Calculated properties

According to r2SCAN, tetragonal FeCoPt6 (No. 139) has a net magnetic moment μ of 0.88 μ_B/atom.